clean (0001) surface of β-Si$_3$N$_4$, O atom (bonded to C, and to Si of the surface) of intact adsorbed HCOOH, surface coverage 0.67 nm⁻²
functional: PBEsol ΔSCF on r²SCAN+rVV10 geometries
remark: not checked against measurements; the surface is metastable, as it has a lower form; at best metastable, as a reacted form is lower
core-level O 1s binding-energy shift (relative to O bonded to C in gaseous HCOOH): -1.40 eV

(0001)-oriented wurtzite-phase ZnO, surface-hydroxylated to 5.6 bridging OH groups/nm², O atom (in C9H21O3Ti; bonded to C and Ti; one of 2 alike) of the adsorbed product of the step O-H* + Ti(OiPr)4 → O-Ti(OiPr)3* + iPrOH, surface coverage 0.92 nm⁻²
functional: HSE06 ΔSCF on r²SCAN+rVV10 geometries
remark: not checked against measurements; the slab has an unscreened polarization field; the product may have lower forms
core-level O 1s binding-energy shift (relative to O bonded to C and Ti in gaseous Ti(OiPr)4): -3.04 eV

ceria (CeO$_2$) in #225, $\mathrm{Sc_{Ce}}$-$\mathrm{Va_{O}}$ pair, charge +1, atom: O with 4 Ce at 2.32 to 2.38 Å, 4.5 Å from the defect
functional: r²SCAN ΔSCF
remark: such values missed their lab check
core-level O 1s binding-energy shift (relative to the perfect crystal): 0.21 eV
initial-state part of the O 1s shift (relative to the perfect crystal): 0.19 eV
final-state (screening) part of the O 1s shift (relative to the perfect crystal): 0.02 eV

GaAs, $\mathrm{As_{Ga}}$-$\mathrm{O_{As}}$ pair, charge -1, atom: O with 2 Ga at 1.89 Å, part of the defect
functional: PBEsol ΔSCF on r²SCAN geometries
remark: such values missed their lab check; one k-point can split like atoms by about 0.3 eV; less sure, as charge may have moved towards the hole
core-level O 1s binding-energy shift (relative to O on As's site at charge +1): -1.37 eV